When Re on Ga's site in InGaZnO4 (P2/m) (Ga and Zn ordered in rows, charge +4, atom: Zn with 4 O at 1.90 to 2.13 Å, 3.4 Å from the defect) is calculated with HSE06 ΔSCF on r²SCAN geometries (remark: such values missed their lab check, which had only other elements), the Zn 2p binding energy shift with respect to the pristine bulk is 1.68 eV.